Computed values

Task: estimate the r2SCAN+rVV10 result for Pb3GeTe4 in R3m.
Answer: hole mass in the heaviest direction 0.47 mₑ, holes' distance to the next band at their edge 0.10 eV, electrons' least distance to the next band, among the states near their edge 0.11 eV, holes' least distance to the next band, among the states near their edge 0.07 eV and complexity factor of the holes 1.7